Calculated properties

formula, space group, method, formation energy [eV per atom]
Sm2MnTiO6, No. 14, r2SCAN+U, -3.39
Sc3CAs, No. 63, r2SCAN+rVV10, -1.04
BaS3, No. 113, r2SCAN, -1.28
Ti5In4Al, No. 123, r2SCAN, -0.29
Bi2ZnO5, Pbca, r2SCAN, -1.20
YSc3Ni4, No. 166, r2SCAN, -0.41
Cd4OF6, P42/nmc, r2SCAN, -2.27
HfTi2N, No. 12, r2SCAN, -1.05